DFT results

Within ωB97M-V//r2SCAN+rVV10, the etch step (*Ge)(*Si)(*SiH)SiH + F2(g) → (*Ge)(*Si)SiHF + *SiHF (F2 breaking the Si-Si dimer bond; Ge in place of one of the site's Si neighbours) on Si(100)-(2×1), with one H on each dimer atom (1.18 nm² cell) (remark: not checked against measurements) is found to have a product energy with respect to the separated reactants of -7.99 eV and a reaction energy from the separated reactants to the product, at the best site found of -8.08 eV.